| formula | symmetry | case | method | remark | result |
|---|---|---|---|---|---|
| Pb3GeSn2 | Cm | - | PBE | - | DOS within ~0.2 eV of E_F 0.224 states/eV per atom |
| InFeCo2 | Fm-3m | on the lattice of Co2FeAl | LDA | doubtful | DOS within ~0.2 eV of E_F 0.317 states/eV per atom; spin polarization near the Fermi level 20.85 % |
| PtSTe | P-6m2 | on the lattice of WSTe | r2SCAN | - | DOS within ~0.2 eV of E_F 0.583 states/eV per atom |
| Co5Ni4Mn | P3m1 | -3% uniaxial strain along [1-100] | PBEsol | - | DOS within ~0.2 eV of E_F 1.244 states/eV per atom; spin polarization near the Fermi level -44.34 %; largest atomic spin magnetic moment 1.692 μ_B; E_strained − E_unstrained 9.418 meV per atom; σ_uniaxial (tensile > 0) -9.894 GPa |
| AlCr2B2 MAB phase | - | +1% biaxial strain in the (100) plane | PBEsol | - | DOS within ~0.2 eV of E_F 0.494 states/eV per atom; E_strained − E_unstrained 2.940 meV per atom; average of the two in-plane principal stresses (tension taken as positive) 5.072 GPa |
| MnFe3 | P4/mmm | +1% biaxial strain in the (110) plane | PBE | - | DOS within ~0.2 eV of E_F 1.127 states/eV per atom; average v_F 2.567 10⁵ m/s; spin polarization near the Fermi level 49.33 %; largest atomic spin magnetic moment 2.165 μ_B; E_strained − E_unstrained 1.594 meV per atom; average of the two in-plane principal stresses (tension taken as positive) 2.369 GPa |
| AuLi2P | P63/mmc | +2.4% biaxial strain in the (0001) plane | PBE | - | DOS within ~0.2 eV of E_F 0.072 states/eV per atom |
| TaW | Cmmm | - | PBEsol | - | DOS within ~0.2 eV of E_F 0.716 states/eV per atom; average v_F 6.618 10⁵ m/s |
| Cu3NiRu | I4mm | - | r2SCAN | - | DOS within ~0.2 eV of E_F 0.938 states/eV per atom |
| GeSi2C3 | P3m1 | - | r2SCAN | - | DOS within ~0.2 eV of E_F 0.145 states/eV per atom |
| Au2AgInSn4 | P2/m | - | r2SCAN | - | DOS within ~0.2 eV of E_F 0.416 states/eV per atom |
| Co3Fe | Pm-3m | - | PBE | - | DOS within ~0.2 eV of E_F 1.019 states/eV per atom; average v_F 3.125 10⁵ m/s; spin polarization near the Fermi level -68.07 %; arithmetic mean of the Voigt and Reuss shear moduli 86.91 GPa; VRH-averaged elastic modulus E 228.2 GPa; elastic modulus C11 265.9 GPa |